Ga2CdSc2 in #127 by HSE06 hybrid DFT (remark: doubtful: it relaxed to a cell whose proportions differ from the given one's by over 8%) -> enthalpy of formation -0.57 eV atom⁻¹
BiCoRbCl6 in #149, spins ferromagnetic by DFT-LDA (remark: doubtful: it includes the strain energy of another functional's geometry) -> enthalpy of formation -1.18 eV atom⁻¹